ZrO2:(Ge,Ti) in the polar Pca2₁ phase, on 3.12% and 3.12% of cation sites respectively, all stresses relaxed to zero, one SQS model Zr30GeTiO64, homogeneous (not domain-wall) switching with polar and spacer layers swapped
functional: r2SCAN+rVV10
mean anion travel with respect to the cation sublattice: 0.513 Å
effective anion charge averaged over the switching path: -1.95 e

free-standing (-101) slab of monoclinic (P21/c) HfO2 with 8 cation layers, adsorbate density 3 HCl/35 Å² on each face
functional: r2SCAN+rVV10
remark: not checked against measurements
average QTAIM charge of surface ClH without cation coordination: 0.00 e
average M–OH bond length for surface OH coordinated to 2 cations: 2.12 Å

tetragonal Ta4N5 (I4/m), Sn diffusing interstitially
functional: DFT (r2SCAN)
Bader charge on Sn in the most stable configuration: 2.16 e
local magnetic moment on Sn in the most stable configuration: 0 μ_B
ΔV_rel (ground state): 15.7 Å^3
closest Sn-N contact in the lowest-energy structure: 2.03 Å

single Zr adatom at a densely packed step edge of Mo(110)
functional: transition-state theory on RPBE with r2SCAN+rVV10's prefactor
remark: the same calculation in r2SCAN+rVV10 missed its lab check on barriers
k_edge per path for hopping along the step foot (T = 25 °C): 53000 s⁻¹
k_edge per path for hopping along the step foot (T = 100 °C): 1.8e+06 s⁻¹
k_edge per path for hopping along the step foot (T = 250 °C): 1e+08 s⁻¹
k_edge per path for hopping along the step foot (T = 400 °C): 9.7e+08 s⁻¹

protonolysis reaction SiClI(CH3)2(g) + HI(g) → SiClI2CH3(g) + CH4(g)
functional: r2SCAN-D4//ωB97X-D3(BJ)
heat of reaction ΔH at 298 K: -68.3 kJ mol⁻¹

HfZrO4 (Pc), N on O's site, on the O site with 2 Hf + 2 Zr neighbours at a mean 2.19 Å, net spin 1 μB at charge +4 and 0 μB at charge +3
functional: hybrid DFT (HSE06)
remark: it has rearranged away from the named sites; one charge is never the lowest (negative U); the host also self-traps holes; such energies were too low in their lab check
E_opt (vertical), hole photoionization to the valence band from charge +4: 2.61 eV

amorphous multicomponent oxide with In, Ga and Zn cations in a mole ratio of 1:4:1, O atom (bonded to 2 Ga and 1 Zn; 2.66 Å from the defect) at an O vacancy holding one H (charge +1; as H on metal; the missing O was bonded to 1 In, 1 Ga and 1 Zn; nearest metals Ga at 1.9 Å, In at 2.1 Å, Zn at 2.2 Å, Ga at 3.5 Å and Zn at 3.6 Å)
functional: HSE06 on r2SCAN geometries
remark: such values missed their lab check; a learned potential made the glass
NQCC C_Q for ¹⁷O: 4.97 MHz

CO adsorbed on diamond(111), with one H on each top C atom, coverage 1.14 per nm², intact
functional: HSE06-D3//r2SCAN+rVV10
remark: not checked against measurements
ΔE_ads (negative means binding): -0.11 eV

SiO2 on (001)-oriented Si0.5Ge0.5 strained to match the silicon lattice, Si atom (bonded to 3 O at 1.64 to 1.66 Å and 1 Si at 2.51 Å; 1.3 Å from the defect's centre; 3.7 Å into the amorphous SiO2 from the interface) at an O vacancy (charge 0; 4.5 Å into the amorphous SiO2 from the interface) in a stack
functional: HSE06 ΔSCF
remark: atoms' shifts narrowly missed their lab check; one small model of the interface; the alloy is an ordered stand-in; the frozen core made Si's shifts 12% too large in test molecules; includes this model's interface dipole
ΔBE(Si 2p) vs. the interior average of defect-free Si0.5Ge0.5: 3.93 eV

amorphous In-Zn oxide (In:Zn = 5:1), O atom (bonded to 4 In; 2.76 Å from the defect) at interstitial H (charge +1; as a hydroxyl; nearest metals Zn at 2.3 Å, Zn at 2.3 Å, In at 2.5 Å, In at 2.6 Å and In at 2.7 Å)
functional: HSE06 on r2SCAN geometries
remark: such values missed their lab check; a learned potential made the glass; the sign means little, as η is near 1
NQCC C_Q for ¹⁷O: -2.68 MHz

Si-terminated TaSi2(10-12) with one Si atom in the surface plane replaced by Nb
functional: r2SCAN+rVV10 on rescaled rev-vdW-DF2 geometries
remark: the same calculation in rev-vdW-DF2 missed its lab check on pure metals
substitution energy of Nb for Si relative to bulk Nb and bulk Si: 1.84 eV
segregation energy ΔE_seg referenced to a like site 4.2 Å beneath the surface (negative values favour this site): -0.06 eV

wurtzite AlN (P6_3mc), Zn(Al) defect, charge 0, spin 1/2, about C3v symmetry, nucleus: N with 4 Al at 1.89 to 1.90 Å, 2.92 Å from the atom with the most spin, mean of 3 alike
functional: PBEsol on HSE06 geometries
isotropic hyperfine parameter A_iso of ¹⁴N: 1.68 MHz
dipolar hyperfine coupling T of ¹⁴N (A∥ = A_iso + 2T): 2.47 MHz
¹⁴N nuclear quadrupole coupling constant: 0.27 MHz
N↑ − N↓ in the atom's Voronoi cell: 0.047 electrons